Computed values

rev-vdW-DF2 predicts that the band of the antisymmetric deformation of CH3 bonded to three Mo (the higher in wavenumber of 2 such; one mode per cell) at the reacting site after the step Pt(MeCp)Me3 → Pt(MeCp)Me2* + Me* on pristine Mo(110) slab (cell area 1.1 nm²) (remark: such values missed their lab check in r2SCAN+rVV10; other bonds also changed, which the equation doesn't show; the product may have lower forms) has a harmonic wavenumber of 1344 cm-1.

binary-encounter-Bethe (BEB) theory on G0W0 levels//ωB97X-D3(BJ) gives gaseous HfI2 (name: hafnium diiodide) (remark: not checked against measurements; spin-contaminated) a peak total electron-impact ionization cross section of 16.8 Å² and an electron energy at the peak of the ionization cross section of 52 eV.

rev-vdW-DF2 gives the band of the antisymmetric C-H stretch of CH3 bonded to Si (4 modes per cell) at the reacting site after the step O-H* + SiMe3(OEt) → O-SiMe2(OEt)* + CH4 on α-cristobalite SiO2(101) with 4.9 single silanols per nm² (1.6 nm² cell) (remark: not checked against measurements; the product may have lower forms) an infrared intensity (per cell, field normal to the surface) of 5.9 km/mol.

optB86b-vdW on r2SCAN geometries gives interstitial Be in Ta2N (space group P-31m) (remark: not checked against measurements) a solution energy (against bulk Be) of 2.18 eV.

HSE06 on r2SCAN geometries predicts that an In atom (bonded to 5 O; to 6 O without the defect; 3.93 Å from the defect) at an O vacancy with one H 2.2 Å away (charge -1; as H on metal; the missing O was bonded to 1 In, 1 Ga and 1 Zn; the metals nearest to the vacant site are In at 1.6 Å, Ga at 1.7 Å, Zn at 2.5 Å, Zn at 2.7 Å and Ga at 3.7 Å) in InGaZnO₄ (amorphous) (remark: such values missed their lab check, which had only other elements; a learned potential made the glass; metals trap two of the electrons, and in HSE06 such forms are almost never as stable as charge +1) has a quadrupole coupling C_Q of ¹¹⁵In of 167 MHz.

r2SCAN meta-GGA gives a Si vacancy near the Si₂N₂O/Si(001) interface (0.9 Å into the Si from interface 2, at a site bonded to 1 N + 1 O + 2 Si) (remark: one site in one model; its rebonding leaves an atom further out short of a bond; a broken-symmetry spin state; the same calculation in HSE06 missed its lab check) an effective correlation energy U (charge +1) of 0.23 eV.

HSE06 hybrid DFT predicts that Ca_{Ga}–Liᵢ in beta-gallium oxide (space group C2/m) (charge +1, spin 1/2, on the Ga site with 6 O at a mean 2.00 Å, about C1 symmetry, nucleus: O with 2 Ga at 1.91 to 2.07 Å and 1 Ca at 2.31 Å, with the most spin) has an isotropic ¹⁷O hyperfine coupling a of -56.1 MHz, an axial ¹⁷O hyperfine coupling b (A∥ = a + 2b) of -127 MHz, a quadrupole coupling eQVzz/h of ¹⁷O of -14.2 MHz, a field-gradient asymmetry η of 0.56, a net spin on the atom (in its Voronoi cell) of 0.852 electrons and a net s spin on the atom (in its PAW sphere) of 0.013 electrons.

ωB97X-D3(BJ) gives the transition state of the gas-phase ligand exchange Ta((CH3)3CN)(N(CH3)2)3 + SiH2Cl2 → Ta((CH3)3CN)(N(CH3)2)2Cl + SiH2ClN(CH3)2 (singlet PES, step 1/2) a Ta-N distance (bond that the reaction breaks) of 2.06 Å, a Ta-N Mayer bond order (bond that the reaction breaks) of 0.79, a Si-Cl distance (bond that the reaction breaks) of 2.05 Å, a Si-Cl Mayer bond order (bond that the reaction breaks) of 1.10, a Ta-Cl distance (bond that the reaction forms) of 4.01 Å and a Ta-Cl Mayer bond order (bond that the reaction forms) of 0.00.

DD-RSH-CAM gives Pb_{Ga} in gallium antimonide (GaSb) (remark: an unsure finite-size correction; a charge may not be stable; unreliable, as a larger cell changes the relaxation energy greatly; this method missed its lab check on levels) a relaxation energy (hole capture at charge 0) of 0.34 eV and a mean phonon energy (hole capture at charge 0) of 12 meV.

RPBE on rescaled r2SCAN geometries gives an extra F atom in amorphous W2N (mean over cells, most stable site half filled in equilibrium with ideal F2 gas) (remark: not checked against measurements; a cell of the glass isn't fully settled; a most stable site has a host atom moved to another place, and a lower one may have been missed; the glass itself settled at a site, which makes this unsure; a learned potential made the glass) a log10 of the gas pressure in bar (25 °C) of -75.7, a log10 of the gas pressure in bar (100 °C) of -58.8 and a log10 of the gas pressure in bar (400 °C) of -29.0.

HSE06 on r2SCAN geometries predicts that an O atom (bonded to 3 In and 1 Ga; 3.19 Å from the defect) at an O vacancy (charge 0; the missing O was bonded to 4 In; nearest metals In at 1.8 Å, In at 2.0 Å, In at 2.4 Å, In at 2.6 Å and In at 3.3 Å) in amorphous In-Ga oxide (In:Ga = 3:1) (remark: such values missed their lab check; a learned potential made the glass; it may ionize in a larger cell) has a quadrupole coupling C_Q of ¹⁷O of -1.40 MHz.

HSE06 on r2SCAN geometries gives Mn replacing Si at the 90° Lomer dislocation in silicon (Si) (space group Fd3̄m) (Burgers vector 1/2⟨110⟩, line along ⟨110⟩, glide plane (001), core structure: 5/7 ring, one defect per 15.4 Å of line) (remark: not checked against measurements; the crystal between the cell's cores is strongly sheared) a most stable charge state (at the core, Fermi level at mid-gap) of -1 e, a most stable charge state (in the bulk, Fermi level at mid-gap) of 0.00 e, a transition level above the bulk valence band (-1/-2, at the core) of 0.80 eV, a transition level above the bulk valence band (+1/0, in the bulk) of 0.26 eV, a transition level above the bulk valence band (0/-1, in the bulk) of 0.61 eV and a transition level above the bulk valence band (-1/-2, in the bulk) of 1.00 eV.

PBEsol on HSE06 geometries predicts that Ni on Ti's site in rutile TiO2 (space group P42/mnm) (charge -2, spin 1, about D2h symmetry, nucleus: Ti with 6 O at 1.87 to 2.01 Å, 2.9 Å from the atom with the most spin, mean of 2 alike) (remark: hardly checked against measurements for such a metal) has an isotropic ⁴⁷Ti hyperfine coupling a of 0.45 MHz and an axial ⁴⁷Ti hyperfine coupling b (A∥ = a + 2b) of -0.15 MHz.

rev-vdW-DF2 predicts that AlH(CH₃)F* → Al(CH₃)F* + H* on Al/Ru-terminated RuAl(110) (remark: this method missed its lab check; the top lies below the separated reactants or products) has an activation barrier from the adsorbed reactant of 0.09 eV and an energy of the transition state relative to the gas-phase reactant of -2.69 eV.

r2SCAN-D4//ωB97X-D3(BJ) predicts that the gas-phase dissociative electron attachment e⁻ + PdCl2(tmeda) → PdCl(tmeda) + Cl⁻ (tmeda: tetramethylethylenediamine) (remark: not checked against measurements) has a thermochemical threshold energy at 0 K of -0.02 eV.

r2SCAN meta-GGA predicts that an O atom (bonded to 1 In, 1 Ga and 2 Zn; to 1 In and 3 Zn without the defect; 2.64 Å from the defect) at an O vacancy holding one H (charge -1; as H on metal; the missing O was bonded to 1 In, 1 Ga and 2 Zn; nearest metals Ga at 1.5 Å, Zn at 1.9 Å, In at 2.0 Å, Zn at 2.7 Å and Zn at 2.8 Å) in amorphous In-Ga-Zn oxide (In:Ga:Zn = 5:1:6) (remark: such values missed their lab check; a learned potential made the glass; it may ionize in a larger cell; metals trap two of the electrons, and in HSE06 such forms are almost never as stable as charge +1) has a quadrupole coupling C_Q of ¹⁷O of -2.07 MHz and a field-gradient asymmetry η of 0.50.

r2SCAN+rVV10 gives one HF molecule in amorphous phase of GeO₂ (lowest-energy interstitial site of one cell, centre 2.44 Å from the nearest pristine host atom, shortest contact with the host H···O 1.61 Å, static configuration) (remark: a learned potential made the glass) a harmonic wavenumber of the guest with the glass held still (highest mode) of 3170 cm-1, a harmonic wavenumber of the guest with the glass held still (2nd highest mode) of 920 cm-1, a harmonic wavenumber of the guest with the glass held still (3rd highest mode) of 760 cm-1, a harmonic wavenumber of the guest with the glass held still (4th highest mode) of 230 cm-1, a harmonic wavenumber of the guest with the glass held still (5th highest mode) of 170 cm-1 and a harmonic wavenumber of the guest with the glass held still (6th highest mode) of 110 cm-1.

r2SCAN+rVV10 predicts that Sr-substituted polar orthorhombic Hf₀.₅Zr₀.₅O₂ with Sr on 6.25% of cation sites and 3.12% of the O sites vacant to compensate it (coherent with the (111) plane of the polar phase at -2% biaxial strain, in its own most stable orientation, one SQS supercell (Hf₁₅Zr₁₅Sr₂O₆₂)) has an effective coordination number of Sr of 6.5, a mean bond length of Sr of 2.449 Å, an effective coordination number of Hf of 6.6, a mean bond length of Hf of 2.113 Å, an effective coordination number of Zr of 6.4 and a mean bond length of Zr of 2.124 Å.

r2SCAN+rVV10//rev-vdW-DF2 predicts that SiH₃SiHSiH₃(ads) on Si-terminated t-WSi₂(112) (W precoverage = 18.5 nm⁻²) (surface cell area 1.24 nm²) (remark: the same calculation in rev-vdW-DF2 missed its lab check on clean surfaces; an adsorbate has partly split; an adsorbed state may be short-lived; the layer is metastable) has a formation energy (against SiH4(g) and H2(g)) of -6.18 eV and a change in adsorption energy from the clean surface (positive if weaker) of -5.03 eV.

DFT-LDA gives o-HfO₂ (Pca2_1) anion-doped with S on 6.25% of the anion sublattice (cell and ions relaxed to zero stress, Hf₃₂O₆₀S₄ cell, single-domain state, 1 along the long axis, 3 along P measured from the fluorite phase) (remark: not checked against measurements) an elastic constant C44 of 54 GPa, an elastic constant C55 of 97 GPa and an elastic constant C66 of 132 GPa.

binary-encounter-Bethe (BEB) theory on G0W0 levels//ωB97X-D3(BJ) gives gaseous Ga(C5Me5)Me2 (name: dimethyl(pentamethylcyclopentadienyl)gallium) (remark: not checked against measurements) a total electron-impact ionization cross section at 8 eV of 0.220 Å², a total electron-impact ionization cross section at 10 eV of 1.26 Å², a total electron-impact ionization cross section at 12 eV of 2.66 Å², a total electron-impact ionization cross section at 15 eV of 6.43 Å², a total electron-impact ionization cross section at 20 eV of 14.9 Å² and a total electron-impact ionization cross section at 30 eV of 26.7 Å².

r2SCAN+rVV10 predicts that the band of the rock of CH2 bonded to C and Zn (mixed with the rock of CH3 bonded to C; one mode per cell) at the reacting site after the step ZnEt2 → ZnEt* + Et* on Ru(0001), with a quarter layer of O in hcp hollows (2×2) (1.0 nm² cell) (remark: such values missed their lab check in r2SCAN+rVV10; the product may have lower forms) has a harmonic wavenumber of 614 cm-1 and a harmonic wavenumber with D in place of H of 465 cm-1.

optB88-vdW on rev-vdW-DF2 geometries predicts that an ordered monolayer of the carboxylic acid C13H10O2 (R-COOH → RCOO* + ½ H2, R = biphenyl-4-yl) on pristine (111) facet of Al (surface density 4.84 molecules per nm², 2 in each cell) (remark: not checked against measurements; noisy by about 0.05 eV) has a work function of the uncoated surface of 4.21 eV.

r2SCAN ΔSCF predicts that Ti on Zr's site next to interstitial O in monoclinic ZrO2 (space group P21/c) (charge 0, atom: O with 1 O at 1.48 Å and 3 Zr at 2.12 to 2.71 Å, part of the defect) (remark: such values missed their lab check) has a core-level O 1s binding-energy shift (relative to the mean over O's sites in the perfect crystal) of 1.99 eV, an initial-state part of the O 1s shift (relative to the mean over O's sites in the perfect crystal) of 1.88 eV and a final-state (screening) part of the O 1s shift (relative to the mean over O's sites in the perfect crystal) of 0.11 eV.